Calculated properties

When Ge on Ta's site in rock-salt TaC (space group Fm-3m) is calculated with PBEsol (remark: not checked against measurements), the isotropic principal value of the elastic dipole (positive if it expands the crystal) is 0.6 eV.
We ran scalar-relativistic r2SCAN on the isolated neutral Te–Re diatomic system (lowest electronic state found, spin-unrestricted) and found that its net number of unpaired spins (1.1 Å apart) is 1, its net number of unpaired spins (1.2 Å apart) is 1, its net number of unpaired spins (1.3 Å apart) is 1, its net number of unpaired spins (1.4 Å apart) is 1, its net number of unpaired spins (1.5 Å apart) is 1 and its net number of unpaired spins (1.6 Å apart) is 1.